DFT results

MgBeSi2P4 in I-4 was studied in r2SCAN, where its me* equals 0.38 mₑ.
Within LDA+U, ZnZrO3 in R-3 is found to have a me* of 2.24 mₑ.
Within r2SCAN, hexagonal Ag1 Co2 Cu1 O4 in P-6m2 is found to have a me* of 0.71 mₑ.
AgBGeO4 in I-4 was studied in MS-PBEl, where its me* equals 0.39 mₑ.
trigonal potassium metagallate in P-3m1 was studied in PBEsol, where its me* equals 0.32 mₑ.
rhombohedral Be2 Hg1 S2 Se1 in R3m was studied in MVS, where its me* equals 0.29 mₑ.
orthorhombic ordered Mg0.25Cd0.5Zn0.25O in Amm2 was studied in PBEsol, where its me* equals 0.10 mₑ.
hexagonal Fr1 I3 Mg1 in P63/mmc was studied in OFR2, where its me* equals 0.47 mₑ.
rhombohedral Ag1 Cl1 Cs2 in R3m was studied in PBEsol, where its me* equals 0.40 mₑ.
Within rev-vdW-DF2, orthorhombic As2 Ca1 Sr1 Zn1 in Cmc21 is found to have a me* of 0.10 mₑ.
Within HSEsol+SOC, monoclinic Be1 Mg2 Te3 in Cc is found to have a me* of 0.36 mₑ.
orthorhombic Au1 Ba6 Bi3 Cu2 in Immm was studied in HSE06 (remark: doubtful), where its me* equals 0.15 mₑ.